DFT results

crystal; theory; valence offset (film less substrate) [eV]; conduction offset (film less substrate) [eV]
hexagonal GaN(0001)A on MoSe2(0001); r2SCAN+rVV10 with HSE06 band edges; -0.391; 1.41
SiC2N4(110) on ZnSe(110); r2SCAN+rVV10 with HSE06 band edges; -0.811; 2.41